First-principles data

At the PBEsol on HSE06 geometries level, interstitial vanadium in Si (charge 0, spin 5/2, about Td symmetry, nucleus: V with 10 Si at 2.49 to 2.73 Å, part of the defect and with the most spin) (remark: not checked against measurements; the ground state is unsure) shows a ⁵¹V quadrupolar coupling constant of 0.00 MHz.